Computed values

## KAuSe in Cmcm
LDA results
remark: doubtful: it relaxed to a cell whose proportions differ from the given one's by over 8%
mean electron mass: 0.33 m_e

## NiBiNO in P4/nmm
PBEsol+DMFT results
largest lasting moment of a d shell in the paramagnet: 0.053 μB
largest instantaneous moment of a d shell: 1.054 μB
mass enhancement of the quasiparticles: 1.145

## C₄H₆Cl₁₀Ge₄ in P-1
LDA results
hole mass (harmonic mean over directions): 1.777 m_e

## Al₄GaP₃As₂ in Cm
HSE06 results
computed smallest direct gap: 1.925 eV